With r²SCAN+rVV10, we obtain for (La,Sc):Hf<sub>0.5</sub>Zr<sub>0.5</sub>O<sub>2</sub>, tetragonal P42/nmc, 6.25% La plus 6.25% Sc cation-site substitution with compensating vacancies on 3.12% of O sites (relaxed lattice parameters and positions (zero stress), one Hf<sub>14</sub>Zr<sub>14</sub>La<sub>2</sub>Sc<sub>2</sub>O<sub>62</sub> SQS, no configurational averaging) an average Bader charge of La of 2.15 e, an average Bader charge of Hf of 2.73 e, an average Bader charge of Zr of 2.69 e, an average Bader charge of Sc of 2.12 e and an average Bader charge of O of -1.36 e.

With r²SCAN+rVV10, we obtain for monoclinic Hf<sub>0.5</sub>Zr<sub>0.5</sub>O<sub>2</sub>, space group P21/c, doped with lanthanum (6.25% of cation sites) and containing 1.56% compensating oxygen vacancies (-2% biaxial strain relative to the polar phase's (001) plane, lowest-energy orientation for this phase, one Hf<sub>15</sub>Zr<sub>15</sub>La<sub>2</sub>O<sub>63</sub> SQS cell) an average Bader charge of La of 2.13 e, an average Bader charge of Hf of 2.71 e, an average Bader charge of Zr of 2.67 e and an average Bader charge of O of -1.35 e.

Calculations on P21/c Hf<sub>0.5</sub>Zr<sub>0.5</sub>O<sub>2</sub> co-doped with 6.25% La and 3.12% Ce on the cation sublattice, charge-compensated by vacancies on 1.56% of O sites (relaxed lattice parameters and positions (zero stress), one Zr<sub>15</sub>Hf<sub>14</sub>La<sub>2</sub>CeO<sub>63</sub> SQS, no configurational averaging) with r²SCAN+rVV10 yield an average Bader charge of La of 2.14 e, an average Bader charge of Hf of 2.72 e, an average Bader charge of Zr of 2.68 e, an average Bader charge of Ce of 2.39 e and an average Bader charge of O of -1.35 e.

With r²SCAN+rVV10, we obtain for antipolar orthorhombic (Pbca) ZrO2 with La on 6.25% of the cation sites and compensating vacancies on 1.56% of the O sites (stress-free, one quasi-random Zr30La2O63 cell) an average Bader charge of La of 2.14 e, an average Bader charge of Zr of 2.68 e and an average Bader charge of O of -1.35 e.

With r²SCAN+rVV10, we obtain for P21/c Hf<sub>0.5</sub>Zr<sub>0.5</sub>O<sub>2</sub> co-doped with 6.25% La and 6.25% Al on the cation sublattice, charge-compensated by vacancies on 3.12% of O sites (relaxed lattice parameters and positions (zero stress), one Hf<sub>14</sub>Zr<sub>14</sub>La<sub>2</sub>Al<sub>2</sub>O<sub>62</sub> SQS, no configurational averaging) an average Bader charge of La of 2.15 e, an average Bader charge of Hf of 2.71 e, an average Bader charge of Zr of 2.68 e, an average Bader charge of Al of 2.59 e and an average Bader charge of O of -1.37 e.

With r²SCAN+rVV10, we obtain for monoclinic (P21/c) Hf0.5Zr0.5O2 with La on 3.12% of the cation sites, Gd on 3.12% of the cation sites and compensating vacancies on 1.56% of the O sites (stress-free, one quasi-random Hf15Zr15LaGdO63 cell) an average Bader charge of La of 2.13 e, an average Bader charge of Hf of 2.72 e, an average Bader charge of Zr of 2.68 e, an average Bader charge of Gd of 2.20 e and an average Bader charge of O of -1.35 e.

Calculations on co-substituted antipolar Pbca-ZrO<sub>2</sub> with La at a cation fraction of 3.12% and F at an anion fraction of 1.56% (relaxed lattice parameters and positions (zero stress), one Zr<sub>31</sub>LaO<sub>63</sub>F SQS, no configurational averaging) with r²SCAN+rVV10 yield an average Bader charge of La of 2.16 e, an average Bader charge of Zr of 2.69 e, an average Bader charge of O of -1.34 e and an average Bader charge of F of -0.81 e.

With r²SCAN+rVV10, we obtain for (La,Al):HfO<sub>2</sub>, tetragonal P42/nmc, 3.12% La plus 3.12% Al cation-site substitution with compensating vacancies on 1.56% of O sites (relaxed lattice parameters and positions (zero stress), one Hf<sub>30</sub>LaAlO<sub>63</sub> SQS, no configurational averaging) (remark: the tetragonal cell is distorted, and is tetragonal only on average) an average Bader charge of La of 2.16 e, an average Bader charge of Hf of 2.73 e, an average Bader charge of Al of 2.59 e and an average Bader charge of O of -1.38 e.